Crystal & Symmetry & Case & Functional & Remark & Formation energy [eV] \\
\hline
Y₃RuAl₃Sn₂ & P31m, #157 & neutral Y vacancy, 27-atom cell, from the pure elements & r2SCAN & - & 3.67 \\
Au₂AgTe₄ & C2/c, #15 & neutral native Au interstitial, 28-atom cell, from the pure elements & HSE06 & doubtful: it includes the strain energy of another functional's geometry & -0.11 \\
Y₂HfZrN₄ & P2/m, #10 & neutral Y vacancy (site 1 of 2), 64-atom cell, from the pure elements & LDA & doubtful: it includes the strain energy of another functional's geometry & 4.10 \\
KLuO₂ & R3̄m, #166 & neutral Lu-on-K antisite defect, 28-atom cell, from the pure elements & r2SCAN & - & 2.65 \\
Ca₂ZnGa₇ & P4̄m2, #115 & neutral Zn-on-Ga antisite defect (site 1 of 5), 30-atom cell, from the pure elements & r2SCAN & - & 0.00 \\
Sc₄Sn₃ & I4̄3d, #220 & neutral Sn vacancy, 28-atom cell, Sn-rich & MACE-MPA-0 (machine-learned potential) & - & 2.63 \\
In₃GaAl₃N₇ & Cm, #8 & neutral native N interstitial, 42-atom cell, from the pure elements & LDA & doubtful: it includes the strain energy of another functional's geometry & 2.98 \\
Sc₅Ga₂Si & Fmmm, #69 & neutral native Ga interstitial, 32-atom cell, from the pure elements & r2SCAN & - & 0.86 \\
SrSc2In3 & P4/mmm & neutral Sc-on-Sr antisite, 24-atom cell, from the pure elements & r2SCAN & - & 0.52 \\
PtNi5GeSi5 & Pm & neutral Ni vacancy (site 3 of 5), 24-atom cell, from the pure elements & PET-OMat-S (machine-learned potential) & - & 1.57 \\
ZrIrGa₅ & P4/mmm, #123 & neutral Ir vacancy, 28-atom cell, from the pure elements & optB88-vdW & doubtful: it includes the strain energy of another functional's geometry & 1.07 \\
Ti3AgS6 & P-31c & neutral Ti interstitial, 40-atom cell, from the pure elements & BEEF-vdW & doubtful: it includes the strain energy of another functional's geometry & -1.12 \\
TiNb₂WC₂ & Pm, #6 & neutral native Ti interstitial, 24-atom cell, from the pure elements & HSE06 & doubtful: it includes the strain energy of another functional's geometry & 5.23 \\
Nb5Si4 & P63/mcm & neutral Si vacancy (8-fold site), 36-atom cell, Nb-rich & PET-MAD-S 1.6 (machine-learned potential) & - & -1.34 \\
Au₄Ag & I4/mmm, #139 & neutral Au vacancy (next to 12 Au), 25-atom cell, Ag-rich & r2SCAN & - & 0.42 \\
Au₄Hf₂ZrSn₄ & I4̄2m, #121 & neutral native Au interstitial, 33-atom cell, from the pure elements & r2SCAN+rVV10 & - & 0.52 \\
YHfCo₄ & F4̄3m, #216 & neutral Co-on-Hf antisite defect, 24-atom cell, from the pure elements & PET-OMat-S (machine-learned potential) & - & 1.14 \\
Ge₁₁Si & R3, #146 & neutral Si vacancy, 48-atom cell, Si-rich & LDA & doubtful: it includes the strain energy of another functional's geometry & 2.57 \\
YWO₄ & Cmmm, #65 & neutral W-on-Y antisite defect, 24-atom cell, from the pure elements & vdW-DF-C09 & doubtful: it includes the strain energy of another functional's geometry & 5.67 \\
spinel magnesium indium selenide & - & neutral Se vacancy, 28-atom cell, from the pure elements & HSE06 & doubtful: it includes the strain energy of another functional's geometry & 2.56 \\
Ca₄Ir & Pm3̄m, #221 & neutral Ca vacancy (2-fold site), 40-atom cell, Ca-rich & PET-OMAD-S (machine-learned potential) & - & -0.27 \\
CuCoCr4S8 & F-43m & neutral S vacancy (next to 3 Cr and 1 Cu), 28-atom cell, from the pure elements & PET-OMat-S (machine-learned potential) & - & 2.03 \\
YCuSi & P6̄m2, #187 & neutral Cu-on-Y antisite defect, 36-atom cell, from the pure elements & HSE06 & doubtful: it includes the strain energy of another functional's geometry & 3.99 \\
Mg₂ScTi₃S₈ & R3̄m, #166 & neutral Sc-on-Ti antisite defect, 28-atom cell, from the pure elements & N12 & doubtful: it includes the strain energy of another functional's geometry & -1.46 \\
MgYSn₂ & I4̄2m, #121 & neutral native Mg interstitial, 32-atom cell, from the pure elements & TM & doubtful: it includes the strain energy of another functional's geometry & 0.80 \\
Ta₅Nb₇ & Cmmm, #65 & neutral Ta vacancy (site 1 of 3), 24-atom cell, Nb-rich & r2SCAN-L & doubtful: it includes the strain energy of another functional's geometry & 2.89 \\
BiSb2Te4 & R-3m & neutral Bi vacancy, 28-atom cell, from the pure elements & r2SCAN & doubtful: it includes the strain energy of another functional's geometry & -0.94 \\
Na₂AcYS₄ & P2/m, #10 & neutral S vacancy (next to 1 Ac, 3 Na and 2 Y), 32-atom cell, from the pure elements & r2SCAN+D3(BJ) & - & 5.40 \\
Zn₆S₃Se₂Te & Cm, #8 & neutral Zn vacancy (next to 1 S, 1 Se and 2 Te), 36-atom cell, from the pure elements & r2SCAN & - & 2.38 \\
Nb₃W₃Mo₂ & R3̄m, #166 & neutral Mo-on-W antisite defect (next to 6 Nb and 2 W), 32-atom cell, from the pure elements & PBEsol & - & -0.13 \\
Ag₇In₆ & R3̄m, #166 & neutral Ag vacancy (6-fold site), 26-atom cell, Ag-rich & BEEF-vdW & doubtful: it includes the strain energy of another functional's geometry & 0.15 \\
Pd₂In & C2/m, #12 & neutral Pd vacancy (next to 5 In and 7 Pd), 36-atom cell, Pd-rich & PBEsol & - & 1.26 \\